Relaxed structures from a DFT study of gaseous MnCp(CO)2(N2); name: dicarbonyl(cyclopentadienyl)(dinitrogen)manganese

They can include metastable forms and fragments. An ion may have rearranged or come apart. Learned potentials proposed many of the starting structures.

The neutral form of MnCp(CO)2(N2) (7 C, 5 H, 1 Mn, 2 N and 2 O atoms, singlet), relaxed in ωB97X-D3(BJ):
17
pbc="F F F"
Mn -0.268 -0.527 -0.038
C 0.406 1.193 -1.127
C 1.515 0.602 -0.467
C 1.276 0.602 0.932
C -0.002 1.218 1.146
C -0.535 1.58 -0.116
H 0.3 1.348 -2.2
H 2.391 0.176 -0.959
H 1.949 0.229 1.702
H -0.48 1.384 2.111
H -1.492 2.071 -0.286
C -0.836 -1.426 1.417
O -1.196 -1.931 2.383
C -1.823 -0.756 -0.92
O -2.825 -0.824 -1.475
N 0.553 -2.042 -0.82
N 1.067 -2.896 -1.281

The cation of MnCp(CO)2(N2) (7 C, 5 H, 1 Mn, 2 N and 2 O atoms, charge +1, doublet), relaxed in ωB97X-D3(BJ):
17
pbc="F F F"
Mn -0.294 -0.339 0.344
C -0.327 1.632 -0.54
C -0.408 0.652 -1.572
C 0.756 -0.155 -1.507
C 1.556 0.306 -0.413
C 0.885 1.43 0.166
H -1.076 2.394 -0.32
H -1.229 0.533 -2.281
H 0.995 -0.986 -2.171
H 2.529 -0.086 -0.118
H 1.243 2.028 1.006
C 0.025 -2.211 0.274
O 0.256 -3.314 0.205
C 0.192 -0.413 2.18
O 0.522 -0.435 3.259
N -2.273 -0.491 0.669
N -3.352 -0.545 0.817

The anion of MnCp(CO)2(N2) (7 C, 5 H, 1 Mn, 2 N and 2 O atoms, charge -1, doublet), relaxed in ωB97X-D3(BJ):
17
pbc="F F F"
Mn -0.641 0.04 0.102
C 1.066 0.309 1.43
C 0.243 1.485 1.447
C 0.247 2.036 0.132
C 1.061 1.198 -0.692
C 1.588 0.156 0.117
H 1.269 -0.34 2.282
H -0.278 1.886 2.316
H -0.289 2.926 -0.199
H 1.246 1.338 -1.758
H 2.215 -0.666 -0.232
C -1.707 -1.024 1.01
O -2.419 -1.746 1.612
C -1.561 -0.352 -1.346
O -2.169 -0.647 -2.313
N 0.511 -3.069 -1.744
N -0.383 -3.532 -2.165

The neutral form of Mn(CO)2(N2) (2 C, 1 Mn, 2 N and 2 O atoms, quartet), relaxed in ωB97X-D3(BJ):
7
pbc="F F F"
Mn 0.222 -0.287 0.019
C -1.106 0.742 -0.876
O -1.899 1.444 -1.311
C 0.093 1.042 1.34
O -0.068 1.903 2.08
N 1.126 -1.955 -0.485
N 1.633 -2.889 -0.767

The cation of Mn(CO)2(N2) (2 C, 1 Mn, 2 N and 2 O atoms, charge +1, quintet), relaxed in ωB97X-D3(BJ):
7
pbc="F F F"
Mn -0.245 0.357 0.089
C -1.988 0.036 -0.935
O -2.931 -0.167 -1.505
C 0.938 1.523 1.286
O 1.605 2.142 1.94
N 1.011 -1.502 -0.333
N 1.61 -2.388 -0.541

The anion of Mn(CO)2(N2) (2 C, 1 Mn, 2 N and 2 O atoms, charge -1, triplet), relaxed in ωB97X-D3(BJ):
7
pbc="F F F"
Mn 0.21 -0.352 -0.081
C -1.11 0.765 -0.825
O -1.903 1.57 -1.119
C 0.067 0.989 1.233
O -0.165 1.901 1.924
N 1.163 -1.954 -0.453
N 1.739 -2.919 -0.678
